{"formula": "interstitial O near the interface of amorphous Al2O3 on amorphous InGa3Zn2O8", "case": "1.9 Å into the amorphous InGa3Zn2O8 from interface 1, bonded to 2 Ga + 1 Zn at charge +1, bonded to 1 Ga + 1 In + 1 Zn at charge -2", "xc": "HISS", "remark": "one site in one model; shallow levels aren't counted; includes a wider rearrangement of the stack; the defect moves or rebonds away from this site", "most stable defect charge state with the Fermi energy at the amorphous InGa3Zn2O8 valence-band edge [e]": 1, "stable defect charge for the Fermi level at the bottom of the conduction band of amorphous InGa3Zn2O8 [e]": -2}